Calculated properties

| formula | case | functional | remark | Fermi level at the +2/0 charge-state crossover, relative to the monolayer MoS2 VBM [eV] |
|---|---|---|---|---|
| S_O defect near the amorphous Al2O3/1L MoS2 interface | 6.6 Å from interface 1 in a-Al2O3, coordinated by 3 Al | r²SCAN+rVV10 | one site in one model; includes a wider rearrangement of the stack; the same calculation in HSE06 missed its lab check | 0.43 |